Q: What does r²SCAN give for a (001) slab of CoNi₃Si₄ in P2₁/m, #11 (terminated by Si over Ni, Ni, Si, Si and Co)?
A: The work function is 4.6 eV.

Q: What does PBE0 give for Mg on the Al site paired with Mg on the Al site in AlN?
A: The transition level above valence band (+1/0) is 0.40 eV, the transition level above valence band (0/-1) is 0.88 eV and the transition level above valence band (-1/-2) is 1.96 eV.